## La1 Na1 O6 Zr2 (space group Cm)
DFT (r2SCAN) results
remark: doubtful: it includes the strain energy of another functional's geometry
energy of formation: -3.49 eV/atom